Simulation summary

## Al3Ir2Mn (space group P4/mmm), -3.6% equibiaxial strain in (110), other strain components zero
rMS-RPBEl results
mean density of states in a window of roughly ±0.2 eV centred on E_F: 0.339 states/eV per atom
DOS spin polarization near E_F: -69.10 %
maximum local spin moment: 1.530 μB

## CdCu2SiTe4 (space group Ama2), +4.5% shear deformation between [100] and [010]
PBEsol+D3(BJ) results
hole effective mass m_h* harmonically averaged over directions: 0.162 m_e